DFT results

Calculations on P at a subsurface interstitial site of the C54-phase TiSi2(131) surface terminated by both Si and Ti (axes a < b < c, 1.4 P atoms/nm², most stable site at most 2.15 Å below the surface) with rev-vdW-DF2 (remark: a host atom moved far off its site; metastable, as a structure with a displaced host atom lies over 1 eV lower) yield a frequency ν of the softest of the three localized P modes with the host held fixed of 171 1/cm, a frequency ν of the second stiffest of the three localized P modes with the host held fixed of 205 1/cm and a vibrational wavenumber of P in the frozen host (highest of its three modes) of 421 1/cm.